{"compound": "wurtzite aluminum nitride", "space_group": "P6_3mc, no. 186", "system": "yttrium on the aluminum site next to a vacancy on the nitrogen sublattice, charge 0, spin 1/2, about Cs symmetry, nucleus: Y with 4 N at 2.16 to 2.85 Å, part of the defect and with the most spin", "method": "PBEsol on HSE06 geometries", "spin density integrated over the atom's Voronoi cell [electrons]": 0.237}
{"compound": "diamond-cubic Ge", "space_group": "Fd-3m", "system": "P on Ge's site next to a vacancy of Ge, at the measured lattice, charge 0, spin 1/2, about Cs symmetry, nucleus: Ge with 4 Ge at 2.44 to 2.49 Å, 5.86 Å from the atom with the most spin, mean of 2 alike", "method": "PBEsol on HSE06 geometries", "remark": "probably depends on the cell's size; sensitive to the k-mesh", "spin density integrated over the atom's Voronoi cell [electrons]": 0.032}
{"compound": "diamond cubic silicon", "system": "titanium interstitial defect, charge 0, spin 1, about C3v symmetry, nucleus: Si with 4 Si at 2.35 to 2.42 Å and 1 Ti at 2.75 Å, 2.75 Å from the atom with the most spin, mean of 3 alike", "method": "r²SCAN on HSE06 geometries", "remark": "the ground state is unsure", "spin density integrated over the atom's Voronoi cell [electrons]": 0.097}
{"compound": "4H-silicon carbide", "system": "gallium on the silicon site next to oxygen on the carbon site, 4H polytype, charge 0, spin 1/2, on the hexagonal site of Si and the quasi-cubic site of C, about C1 symmetry, nucleus: Si with 4 C at 1.88 to 1.89 Å, 2.9 Å from the atom with the most spin", "method": "DD-PBE0 on HSE06 geometries", "spin density integrated over the atom's Voronoi cell [electrons]": 0.029}
{"compound": "HZO", "space_group": "Pc, no. 7", "system": "titanium on the hafnium site next to a hydrogen interstitial defect, polar orthorhombic phase, Hf and Zr in alternate (001) planes, charge 0, spin 1/2, about C1 symmetry, nucleus: Ti with 7 O at 2.08 to 2.36 Å and 1 H at 2.30 Å, part of the defect and with the most spin", "method": "PBEsol on HSE06 geometries", "spin density integrated over the atom's Voronoi cell [electrons]": 0.826}
{"compound": "alpha-quartz GeO2", "space_group": "P3121", "system": "F on O's site next to Hf on Ge's site, charge 0, spin 1/2, about C1 symmetry, nucleus: Ge with 3 O at 1.75 to 1.77 Å, with the most spin", "method": "r²SCAN on HSE06 geometries", "remark": "this charge is never the stable one", "spin density integrated over the atom's Voronoi cell [electrons]": 0.451}
{"compound": "baddeleyite (zirconia)", "system": "aluminum on the zirconium site next to chlorine on the oxygen site, charge -1, spin 1/2, on the O site with 3 Zr at a mean 2.09 Å, about C1 symmetry, nucleus: Al with 5 O at 1.82 to 2.03 Å and 1 Cl at 2.33 Å, part of the defect, 4.64 Å from the atom with the most spin", "method": "DD-PBE0 on HSE06 geometries", "spin density integrated over the atom's Voronoi cell [electrons]": 0.000}
{"compound": "ferroelectric orthorhombic hafnium oxide", "system": "magnesium on the hafnium site next to tantalum on the hafnium site, charge -2, spin 1/2, about C1 symmetry, nucleus: Hf with 7 O at 1.98 to 2.27 Å, 3.88 Å from the atom with the most spin", "method": "r²SCAN on HSE06 geometries", "remark": "the electron may be partly the host's own", "spin density integrated over the atom's Voronoi cell [electrons]": 0.006}
{"compound": "zinc-blende gallium arsenide", "space_group": "F-43m, no. 216", "system": "oxygen on the arsenic site next to selenium on the arsenic site, charge +1, spin 1/2, about Cs symmetry, nucleus: Se with 4 Ga at 2.54 to 2.58 Å, part of the defect, 2.58 Å from the atom with the most spin", "method": "HSE06", "remark": "this charge is never the stable one", "spin density integrated over the atom's Voronoi cell [electrons]": 0.054, "site-projected net spin of s character (PAW sphere) [electrons]": 0.004, "PAW-sphere p spin population of the atom [electrons]": 0.024, "integrated d spin density inside the atomic PAW sphere [electrons]": 0.003}
{"compound": "cubic gallium phosphide", "system": "gold on the gallium site, charge -1, spin 1/2, about Cs symmetry, nucleus: P with 4 Ga at 2.36 to 2.38 Å, 3.85 Å from the atom with the most spin, mean of 2 alike", "method": "HSE06", "spin density integrated over the atom's Voronoi cell [electrons]": 0.032, "site-projected net spin of s character (PAW sphere) [electrons]": 0.002, "PAW-sphere p spin population of the atom [electrons]": 0.019}
{"compound": "tetragonal rutile tin dioxide", "system": "gold on the tin site, charge 0, spin 1/2, about C2h symmetry, nucleus: Sn with 6 O at 2.02 to 2.07 Å, 3.75 Å from the atom with the most spin, mean of 2 alike", "method": "HSE06", "spin density integrated over the atom's Voronoi cell [electrons]": 0.002, "PAW-sphere p spin population of the atom [electrons]": 0.001, "integrated d spin density inside the atomic PAW sphere [electrons]": 0.003, "Nf↑ − Nf↓ in the atom's PAW sphere [electrons]": 0.001}
{"compound": "C", "space_group": "Fd-3m", "system": "Ni on C's site, charge +1, spin 1/2, about C2v symmetry, nucleus: C with 4 C at 1.52 to 1.55 Å, 3.91 Å from the atom with the most spin, mean of 2 alike", "method": "r²SCAN on HSE06 geometries", "spin density integrated over the atom's Voronoi cell [electrons]": 0.030}
{"compound": "BN", "space_group": "F-43m", "system": "Cr on B's site, charge +1, spin 1, about Td symmetry, nucleus: Cr with 4 N at 1.77 Å, part of the defect and with the most spin", "method": "r²SCAN on HSE06 geometries", "spin density integrated over the atom's Voronoi cell [electrons]": 1.902}
{"compound": "alpha-quartz silica", "system": "zirconium on the silicon site next to a sodium interstitial defect, charge 0, spin 1/2, about C1 symmetry, nucleus: Si with 4 O at 1.58 to 1.63 Å, 3.32 Å from the atom with the most spin", "method": "HSE06", "remark": "this charge is never the stable one", "spin density integrated over the atom's Voronoi cell [electrons]": 0.001, "site-projected net spin of s character (PAW sphere) [electrons]": 0.001, "PAW-sphere p spin population of the atom [electrons]": 0.001}
{"compound": "Si2N2O", "space_group": "Cmc21", "system": "Ni on Si's site, charge +1, spin 5/2, about C1 symmetry, nucleus: Si with 1 O at 1.61 Å and 3 N at 1.71 to 1.75 Å, 3.04 Å from the atom with the most spin, mean of 2 alike", "method": "DD-PBE0 on HSE06 geometries", "spin density integrated over the atom's Voronoi cell [electrons]": 0.005}
{"compound": "alpha-Al2O3", "space_group": "R-3c", "system": "Ta on Al's site, charge 0, spin 1, about C3 symmetry, nucleus: Al with 6 O at 1.84 to 1.98 Å, 3.57 Å from the atom with the most spin, mean of 3 alike", "method": "PBEsol on HSE06 geometries", "spin density integrated over the atom's Voronoi cell [electrons]": 0.005}
{"compound": "zinc-blende InP", "space_group": "F-43m", "system": "Ge on P's site, charge 0, spin 1/2, about C1 symmetry, nucleus: In with 3 P at 2.56 to 2.57 Å and 1 Ge at 2.57 Å, 2.57 Å from the atom with the most spin", "method": "PBEsol on HSE06 geometries", "remark": "sensitive to the k-mesh", "spin density integrated over the atom's Voronoi cell [electrons]": 0.002}
{"compound": "ZrSiO4", "space_group": "I41/amd", "system": "vacancy of O next to a vacancy of O, charge +1, spin 1/2, about C2v symmetry, nucleus: O with 1 Si at 1.65 Å and 2 Zr at 2.12 to 2.25 Å, 3.85 Å from the atom with the most spin, mean of 2 alike", "method": "r²SCAN on HSE06 geometries", "spin density integrated over the atom's Voronoi cell [electrons]": 0.031}
{"compound": "tetragonal strontium titanate", "system": "molybdenum on the titanium site, charge +1, spin 1/2, about C1 symmetry, nucleus: Mo with 6 O at 1.86 to 2.02 Å, part of the defect and with the most spin", "method": "HSE06", "remark": "some of the distortion may be the host's own", "spin density integrated over the atom's Voronoi cell [electrons]": 0.706, "site-projected net spin of s character (PAW sphere) [electrons]": 0.003, "integrated d spin density inside the atomic PAW sphere [electrons]": 0.671, "Nf↑ − Nf↓ in the atom's PAW sphere [electrons]": 0.001}
{"compound": "hafnium silicate", "space_group": "I4_1/amd, no. 141", "system": "aluminum on the silicon site next to aluminum on the silicon site, charge -1, spin 1/2, about Cs symmetry, nucleus: Hf with 8 O at 2.07 to 2.32 Å, 2.19 Å from the atom with the most spin", "method": "PBEsol on HSE06 geometries", "remark": "this charge is never the stable one", "spin density integrated over the atom's Voronoi cell [electrons]": -0.009}